{"compound": "Rh7Ga", "space_group": "Fm-3m", "system": "+1.6% uniaxial strain along [001]", "method": "LDA", "DOS within ~0.2 eV of EF [states/eV per atom]": 1.086}